compound	symmetry	theory	result
K4B10O15(OH)4	C2/c, #15	r2SCAN	E above hull 0.0 meV/atom; cohesion energy 5.82 eV atom⁻¹; mass per unit volume 2.34 g cm⁻³
Ni2Pt3Ag	P4/mmm, #123	r2SCAN	Ni-site Vzz 3.21 ×10²¹ V/m²; EFG asymmetry parameter η at the Ni site 0.00; magnitude of CQ(Ni) 12.6 MHz; position of the highest-frequency peak in the nickel NQR spectrum 6.29 MHz; Ag-site Vzz -2.60 ×10²¹ V/m²; EFG asymmetry parameter η at the Ag site 0.00